crystal	symmetry	method	bulk modulus B0 [GPa]
YOsGe₃	I4mm	PET-OMat-S (machine-learned potential)	103